DFT results

Formula  Symmetry  Case  Method  κ_L [W/m·K]  Lattice thermal conductivity without isotope scattering [W/m·K]  Phonon thermal conductivity for a grain size of 100 nm [W/m·K]  Lattice contribution to the thermal diffusivity [mm²/s]  ρc_v [MJ/(m³ K)]  C_v-weighted anharmonic phonon linewidth as % of frequency
stannite copper cadmium germanium selenide  I-42m, No. 121  300 K  r²SCAN  4.0  4.0  1.9  2.3  1.71  4.0